An O atom (bonded to 2 In and 2 Ga; 3.70 Å from the defect) at an O vacancy holding one H (charge +1; as H on metal; the missing O was bonded to 1 In, 2 Ga and 1 Zn; nearest metals Zn at 2.0 Å, Ga at 2.2 Å, In at 2.3 Å, Zn at 3.3 Å and Ga at 3.4 Å) in InGaZnO₄ (amorphous) was studied in LAK on r2SCAN geometries (remark: such values missed their lab check; a learned potential made the glass; includes a lasting rearrangement of the glass), where its quadrupole coupling C_Q of ¹⁷O equals -1.55 MHz.